Simulation summary

[phonons alone in r²SCAN, at 300 K] Y11Ni4Al9 [Cmmm]: mean free path of conduction electrons at room temperature with the r2SCAN meta-GGA = 5.2 nm
[DFT (r2SCAN)] Nb2WSi2(211) slab [P4/mbm]: γ_surf = 2.12 J/m^2